At the r2SCAN meta-GGA level, the (10-14) surface plane of rhombohedral SmAlO3 (space group R-3c, No. 167) (remark: 4f levels left out) shows an ionisation energy of 6.7 eV.
According to r2SCAN meta-GGA, the (011) surface of SnO(SO4) (space group Pnma) has an ionisation energy of 9.4 eV.
According to r2SCAN meta-GGA, the (010) surface of MgCd2BeS4 (space group Pc) has an ionisation energy of 6.5 eV.
According to r2SCAN+D4, the (0001) surface plane of rhombohedral Ga2SbSe2 (space group R-3m, No. 166) has an ionisation energy of 4.1 eV.
According to r2SCAN+rVV10, the (100) surface plane of orthorhombic Ga2SiSe5 (space group C2221, No. 20) has an ionisation energy of 5.5 eV.
According to r2SCAN meta-GGA, the (110) surface of MgZnHfO4 (space group P4122) has an ionisation energy of 5.9 eV.
According to r2SCAN meta-GGA, the (001) surface plane of tetragonal SrHfAsN (space group P4/nmm, No. 129) has an ionisation energy of 2.9 eV.
According to r2SCAN+rVV10, the (10-1) surface of CaMgCl4 (space group P2/m) has an ionisation energy of 7.9 eV.
At the DFT-LDA level, the (11-1) surface plane of monoclinic Rb2BaSiO4 (space group C2/m, No. 12) shows an ionisation energy of 3.7 eV.
At the r2SCAN meta-GGA level, the (103) surface plane of orthorhombic Ba2Cd3O5 (space group Immm, No. 71) shows an ionisation energy of 2.8 eV.
According to r2SCAN meta-GGA, the (001) surface plane of triclinic Li8NbO6 (space group P-1, No. 2) has an ionisation energy of 3.3 eV.
At the r2SCAN meta-GGA level, the (001) surface plane of monoclinic TlV3O6 (space group P21/m, No. 11) shows an ionisation energy of 4.0 eV.